Calculated properties

[HSE06] Li2SnGeS4 (I-42m): calculated direct band gap = 2.47 eV